Computed values

Cu6TaNbTe8 [P-4m2], (001) surface by r²SCAN -> surface energy per unit area 0.41 J/m^2
Sb2AsTe [R-3m], (01-12) surface by r2SCAN+rVV10 -> surface energy per unit area 0.30 J/m^2
NbVGeC [P-3m1], (10-12) surface by r²SCAN -> surface energy per unit area 2.03 J/m^2
Ti4GaC2 [Cmcm], (023) surface by r2SCAN+rVV10 -> surface energy per unit area 2.48 J/m^2
Zn2NiSeO6(201) surface [C2/c, No. 15] by r2SCAN+U -> surface energy per unit area 1.03 J/m^2
RbNbO3(110) surface [P4mm, No. 99] by r²SCAN (remark: may be polar) -> surface energy per unit area 2.09 J/m^2
Sr2Au5Zn5(100) surface [Cmmm, No. 65] by r²SCAN -> surface energy per unit area 0.91 J/m^2
MgZnTeSe(10-14) surface [R3m, No. 160] by r²SCAN -> surface energy per unit area 0.58 J/m^2
CaLaGa3S7 [Cmm2], (311) surface by r2SCAN+rVV10 -> surface energy per unit area 0.69 J/m^2
Mg3ZnTe4 [P-43m], (110) surface by r2SCAN+rVV10 -> surface energy per unit area 0.45 J/m^2
AgZn2GaO4(101) surface [I-42m, No. 121] by r²SCAN -> surface energy per unit area 0.91 J/m^2
alpha-CuInSe2(101) surface by r²SCAN -> surface energy per unit area 0.44 J/m^2
Ru3Ge7(211) surface [Im-3m, No. 229] by PBEsol -> surface energy per unit area 1.38 J/m^2
HfCoGa5(100) surface [P4/mmm, No. 123], ISPIN = 1 by r²SCAN -> surface energy per unit area 1.18 J/m^2
A15 Nb3Sn(321) surface by r²SCAN -> surface energy per unit area 2.13 J/m^2
YTe2(110) surface [P4/nmm, No. 129] by r2SCAN+rVV10 -> surface energy per unit area 0.51 J/m^2
Sc2Ti2O7 [C2/c], (20-1) surface by r2SCAN+U+rVV10 -> surface energy per unit area 1.20 J/m^2
CsSmCdSe3(130) surface [Cmcm, No. 63] by r2SCAN+rVV10 -> surface energy per unit area 0.43 J/m^2
LaAuO3(111) surface [Pbcm, No. 57] by r²SCAN -> surface energy per unit area 0.93 J/m^2
TaCo3(02-21) surface [R-3m, No. 166] by r²SCAN -> surface energy per unit area 2.67 J/m^2
NbCoB2(102) surface [Pnma, No. 62] by r²SCAN -> surface energy per unit area 3.26 J/m^2
double perovskite Ca2AlTaO6(111) surface by r²SCAN -> surface energy per unit area 1.60 J/m^2
ThP2S6(120) surface [P42/m, No. 84] by r2SCAN+rVV10 -> surface energy per unit area 0.44 J/m^2
Ba2Ru3O8(31-1) surface [C2/m, No. 12] by r²SCAN -> surface energy per unit area 0.80 J/m^2
Han purple (BaCuSi2O6) [I4/mmm, No. 139], (001) facet by r²SCAN -> surface energy per unit area 0.60 J/m^2
cubic antiperovskite Mn3CuN(100) surface by r²SCAN -> surface energy per unit area 1.56 J/m^2
AlSi3C3N [Pm], (010) surface by r²SCAN (remark: may be polar) -> surface energy per unit area 2.98 J/m^2
Cd4O3Se(101) surface [I-42m, No. 121] by r²SCAN (remark: perhaps lowered by a distortion) -> surface energy per unit area 0.72 J/m^2
ThMo2Si2C(103) surface [P4/mmm, No. 123] by r²SCAN -> surface energy per unit area 2.01 J/m^2
FeCrTeO6(101) surface [P42nm, No. 102] by r²SCAN -> surface energy per unit area 1.43 J/m^2
KCuZrS3(011) surface [Cmcm, No. 63] by r²SCAN -> surface energy per unit area 0.47 J/m^2
La11Ru4Cd9(100) surface [Cmmm, No. 65] by r²SCAN -> surface energy per unit area 0.81 J/m^2